{"formula": "Rh2Al5", "sg": "P63/mmc", "xc": "r2SCAN meta-GGA", "mean ε2 over 800–2500 nm (interband only, no Drude term)": 35}
{"formula": "Pd4Au5Zn2", "sg": "P2/m", "xc": "r2SCAN meta-GGA", "mean ε2 over 800–2500 nm (interband only, no Drude term)": 23}
{"formula": "Ta2WRh", "sg": "P4/mmm", "xc": "r2SCAN meta-GGA", "mean ε2 over 800–2500 nm (interband only, no Drude term)": 41}
{"formula": "Ba2InGa4Ge3", "sg": "P-4m2", "xc": "r2SCAN meta-GGA", "mean ε2 over 800–2500 nm (interband only, no Drude term)": 34}
{"formula": "RhIn6Bi2", "sg": "P-62m", "xc": "r²SCAN+rVV10", "mean ε2 over 800–2500 nm (interband only, no Drude term)": 65}
{"formula": "Y2Ni5Si4", "sg": "Fmmm", "xc": "r2SCAN meta-GGA", "mean ε2 over 800–2500 nm (interband only, no Drude term)": 31}
{"formula": "ThNiSi", "sg": "I41md", "xc": "r2SCAN meta-GGA", "mean ε2 over 800–2500 nm (interband only, no Drude term)": 34}
{"formula": "Mg3Pt12Ga", "sg": "P4/mmm", "xc": "r2SCAN meta-GGA", "mean ε2 over 800–2500 nm (interband only, no Drude term)": 42}